First-principles data

- hexagonal scandium vanadium boride ScV2B6 (P6/mmm, hexagonal), ordering with P6/mmm symmetry, 42% of pairs unlike: LAK (remark: doubtful: it includes the strain energy of another functional's geometry) total energy with respect to the P6/mmm configuration with 50% unlike-atom pairs -19.33 meV/atom